First-principles data

When a cubic tantalum dihydride(111) slab (Fm3̄m, cubic) (10.4 Å thick film) is calculated with HSE06 hybrid DFT, the calculated band gap is 0.00 eV. When a double perovskite OsYBa₂O₆(110) slab (8.8 Å thick film) is calculated with DFT (PBEsol) (remark: not the ground state), the calculated band gap is 0.00 eV. When a hexagonal PdNbSi(101̄0) slab (P6̄2m, hexagonal) (3.7 Å thick film) is calculated with DFT-LDA, the calculated band gap is 0.00 eV. We ran HSEsol on Cd4As7P (P1) and found that its calculated band gap is 1.61 eV. We ran HSE06+D3 on a two-dimensional structure of monoclinic Mo₂Sn₂S₅Se₃ (Cm, monoclinic) (1 ML) and found that its calculated band gap is 0.99 eV. When monoclinic CuKH₂ (C2/m, monoclinic) is calculated with HSE06 hybrid DFT, the calculated band gap is 2.26 eV. We ran r2SCAN meta-GGA on a cubic Ga₂Sc₆N(111) slab (Fm3̄m, cubic) (10.0 Å thick film) and found that its calculated band gap is 0.00 eV. When rhombohedral cadmium bromide (R3̄m, rhombohedral) is calculated with HSE06+D3, the calculated band gap is 4.08 eV. We ran HSE06 hybrid DFT on a tetragonal Pd₂Cr₃(110) slab (I4/mmm, tetragonal) (3.9 Å thick film) and found that its calculated band gap is 0.00 eV. When a thin film exposing the (110) face of ordered LaAs₀.₅Sb₀.₅ (approximately 9 Å thick, {100} in cubic notation, with scandium replacing the outermost lanthanum) is calculated with DFT (PBEsol), the calculated band gap is 0.00 eV. We ran DFT-LDA on W3Mo3Al2 (R32) and found that its calculated band gap is 0.00 eV. When a tetragonal CoMoTa₂(110) slab (P4/mmm, tetragonal) (6.7 Å thick film) is calculated with vdW-DF-C09, the calculated band gap is 0.00 eV. We ran HSE06 hybrid DFT on a tetragonal GaCu₂Ti₃(110) slab (P4/mmm, tetragonal) (5.9 Å thick film) and found that its calculated band gap is 0.00 eV. We ran HSE06 hybrid DFT on Zr4Au4AlGa3 (P-43m) and found that its calculated band gap is 0.94 eV. When a tetragonal Sn₂V(101) slab (I4/mcm, tetragonal) (8.3 Å thick film) is calculated with HSEsol, the calculated band gap is 0.00 eV. We ran HISS on a tetragonal Rh₂LaP₂(100) slab (I4/mmm, tetragonal) (8.3 Å thick film) and found that its calculated band gap is 0.00 eV.